DFT results

[r2SCANh] β-hafnium molybdate: theoretical band gap = 4.2 eV
[DFT-r2SCAN] ordered TiSb0.5P0.5 (space group P63/mmc): density = 5.72 g/cm³, energy above competing phases = -62 meV/atom, cohesive energy = 4.84 eV/atom, states at Fermi level = 0.35 per eV per atom